Computed values

| crystal | space group | case | theory | remark | E_f [eV] |
|---|---|---|---|---|---|
| SrAgAs | P63/mmc | neutral As-on-Ag antisite, 24-atom cell, from the pure elements | r²SCAN | - | 0.7 |
| CaCo₄Si₄Zr | C2/m | neutral Si-on-Co antisite defect (site 1 of 2), 30-atom cell, from the pure elements | PET-OMat-S (machine-learned potential) | - | 1.3 |
| S₄TaW | P6̄m2 | neutral S vacancy (next to 3 Ta), 24-atom cell, from the pure elements | PET-MAD-S 1.6 (machine-learned potential) | doubtful: it includes the strain energy of another functional's geometry | 3.3 |
| Al₈Ti₃W | Amm2 | neutral W-on-Ti antisite defect (site 1 of 3), 36-atom cell, from the pure elements | PBEsol | - | 1.4 |
| Ba₂Cu₃LuO₆ | P4/mmm | neutral O vacancy (5-fold site), 48-atom cell, from the pure elements | SevenNet-l3i5 (machine-learned potential) | - | 3.9 |
| PtSe₄Sn | P3̄m1 | neutral Sn-on-Se antisite defect (next to 3 Pt), 24-atom cell, from the pure elements | r²SCAN+D3(BJ) | - | 0.8 |
| Nb3CN2 | P-6m2 | neutral N vacancy, 24-atom cell, from the pure elements | PBE | - | 3.6 |
| Pt₂Si₄TiZr | Pm | neutral Zr vacancy, 32-atom cell, from the pure elements | MACE-MPA-0 (machine-learned potential) | - | 2.5 |
| BN₃Zn₃ | P4/mmm | neutral B vacancy, 28-atom cell, from the pure elements | PBE | - | 4.3 |
| Nb4CN3 | Cm | neutral Nb vacancy (next to 3 C and 3 N), 24-atom cell, from the pure elements | SevenNet-l3i5 (machine-learned potential) | - | 4.1 |
| α-quartz silica | - | neutral O vacancy, 27-atom cell, O-rich | PBEsol | - | 5.4 |
| AlAs₆Ga₅ | P3m1 | neutral Al-on-As antisite defect (site 2 of 6), 36-atom cell, from the pure elements | r²SCAN | - | 2.8 |